| crystal | space group | method | result |
|---|---|---|---|
| ordered Sr0.5Ca0.5Ga2O4 | #44 | r²SCAN+SOC | spin-orbit-induced spin splitting in the valence band 1 meV; CB spin splitting 0.00 meV |
| Co6GaAl5 | #65 | DFT (r2SCAN) | shear modulus of elasticity 129 GPa; Young's modulus 312 GPa; Poisson's ratio σ 0.21; density 6.76 g/cc; bulk modulus 176 GPa; Ranganathan–Ostoja-Starzewski anisotropy index 0.24 |